Simulation summary

With r²SCAN+rVV10, we obtain for the reaction O-[C3H9Si]* + Si(NCO)4 → O-Si(NCO)3* + [C3H9Si]NCO at a full inhibitor layer of (dimethylamino)trimethylsilane (bound by SiMe3(NMe2) + H* → SiC3H9* + C2H7N; 0.7 per nm²) on methylated amorphous SiO2 with 2.8 Si-CH3/nm² and 1.4 OH/nm² (model of SiOCH) (1.45 nm² cell) (remark: one patch of a glass that a learned potential made; the slab may have a lower form) a reacting Si-N distance at the transition state (shorter of two) of 1.79 angstrom, a max of the two reacting Si-N distances at the TS of 2.04 angstrom, a reacting Si-O distance at the transition state (shorter of two) of 1.90 angstrom and a max of the two reacting Si-O distances at the TS of 2.13 angstrom.